DFT results

Zn3Al2Te6 (space group R3)
functional: HSEsol
clamped-ion dielectric permittivity ε(∞): 7.21
lowest optical phonon frequency at Γ: 44 cm-1
highest phonon frequency at Γ with the non-analytical term correction: 330 cm-1

PbTi2O6 (space group C2/m)
functional: HSE
clamped-ion dielectric permittivity ε(∞): 5.57
lowest optical phonon frequency at Γ: 102 cm-1
highest phonon frequency at Γ with the non-analytical term correction: 841 cm-1

LiZnAsO4·H2O (space group Pna21)
functional: r2SCANh
clamped-ion dielectric permittivity ε(∞): 2.55
lowest optical phonon frequency at Γ: 43 cm-1
highest phonon frequency at Γ with the non-analytical term correction: 3751 cm-1

Ba3Hf2O7 (space group I4/mmm)
functional: B3LYP
clamped-ion dielectric permittivity ε(∞): 3.90
lowest optical phonon frequency at Γ: 64 cm-1
highest phonon frequency at Γ with the non-analytical term correction: 668 cm-1

CsCuO (space group I4/mmm)
functional: r²SCAN
clamped-ion dielectric permittivity ε(∞): 3.78
lowest optical phonon frequency at Γ: 41 cm-1
highest phonon frequency at Γ with the non-analytical term correction: 626 cm-1
lowest polar phonon frequency: 61 cm-1
static birefringence Δn(0): 0.161

ErAgW2O8 (space group C2/m)
functional: HSE
clamped-ion dielectric permittivity ε(∞): 4.15
lowest optical phonon frequency at Γ: 28 cm-1
highest phonon frequency at Γ with the non-analytical term correction: 985 cm-1

Mg3FeSi2O8 (space group Pmc2_1)
functional: HSE06, on the structure from r2SCAN+U
clamped-ion dielectric permittivity ε(∞): 2.86

ordered Mg0.4Cd0.6Se (space group I-4m2)
functional: r²SCAN
clamped-ion dielectric permittivity ε(∞): 5.42
lowest optical phonon frequency at Γ: 37 cm-1
highest phonon frequency at Γ with the non-analytical term correction: 316 cm-1

InSiSe3 (space group P-31m)
functional: r²SCAN
clamped-ion dielectric permittivity ε(∞): 7.68

ordered BaHf0.125Ti0.875O3 (space group I4mm)
functional: HSE
clamped-ion dielectric permittivity ε(∞): 4.85
lowest optical phonon frequency at Γ: -180 cm-1
highest phonon frequency at Γ with the non-analytical term correction: 824 cm-1

hafnon (HfSiO4)
functional: r²SCAN
clamped-ion dielectric permittivity ε(∞): 3.70
lowest optical phonon frequency at Γ: 142 cm-1
highest phonon frequency at Γ with the non-analytical term correction: 1111 cm-1
average frequency ω_avg of the polar lattice vibrations: 290 cm-1
expt.: HfSiO4 (phase not stated): electronic permittivity = 3.8

chalcopyrite ZnGeP2
functional: HSEsol
clamped-ion dielectric permittivity ε(∞): 9.75
lowest optical phonon frequency at Γ: 100 cm-1
highest phonon frequency at Γ with the non-analytical term correction: 419 cm-1
expt.: electronic permittivity = 10.07 (chalcopyrite)

PtS (space group P4_2/mmc)
functional: r²SCAN
clamped-ion dielectric permittivity ε(∞): 12.81
min. optical phonon freq.: 109 cm-1
highest phonon frequency at Γ with the non-analytical term correction: 474 cm-1
highest principal index of refraction: 4.05
mean Born dynamical charge on Pt: -0.56 e

Zr3TiO8 (space group P1)
functional: r2SCANh
clamped-ion dielectric permittivity ε(∞): 4.86
lowest optical phonon frequency at Γ: 106 cm-1
highest phonon frequency at Γ with the non-analytical term correction: 828 cm-1

Sr3Ta2O8 (space group R-3m)
functional: r2SCANh
clamped-ion dielectric permittivity ε(∞): 3.24
lowest optical phonon frequency at Γ: -100 cm-1
highest phonon frequency at Γ with the non-analytical term correction: 929 cm-1

SnVO4 (space group Cmmm)
functional: HSE06, on the structure from r2SCAN+U
clamped-ion dielectric permittivity ε(∞): 5.30

BaW2O6 (space group C2/m)
functional: HSE
clamped-ion dielectric permittivity ε(∞): 4.30
lowest optical phonon frequency at Γ: 82 cm-1
highest phonon frequency at Γ with the non-analytical term correction: 819 cm-1

Sr4Hf3TiO12 (space group P-1)
functional: PBE0
clamped-ion dielectric permittivity ε(∞): 4.12
lowest optical phonon frequency at Γ: 68 cm-1
highest phonon frequency at Γ with the non-analytical term correction: 840 cm-1

Bi4ZnO9 (space group P2/c)
functional: r²SCAN
clamped-ion dielectric permittivity ε(∞): 6.11
lowest optical phonon frequency at Γ: 45 cm-1
highest phonon frequency at Γ with the non-analytical term correction: 629 cm-1
lowest polar phonon frequency: 74 cm-1
static birefringence Δn(0): 1.62

BaV2O6 (space group C222)
functional: DFT-LDA
clamped-ion dielectric permittivity ε(∞): 4.02
lowest optical phonon frequency at Γ: -31 cm-1
highest phonon frequency at Γ with the non-analytical term correction: 1046 cm-1

BaAu2GeSe4 (space group C222_1)
functional: r²SCAN
clamped-ion dielectric permittivity ε(∞): 8.01

SrThN2 (space group R-3m)
functional: r²SCAN
clamped-ion dielectric permittivity ε(∞): 6.90
lowest optical phonon frequency at Γ: 85 cm-1
highest phonon frequency at Γ with the non-analytical term correction: 526 cm-1

defect chalcopyrite HgIn2Se4
functional: r²SCAN
clamped-ion dielectric permittivity ε(∞): 7.70

Na3Bi2(BO3)3 (space group P2_1/c)
functional: r2SCANh
clamped-ion dielectric permittivity ε(∞): 3.28
lowest optical phonon frequency at Γ: 40 cm-1
highest phonon frequency at Γ with the non-analytical term correction: 1403 cm-1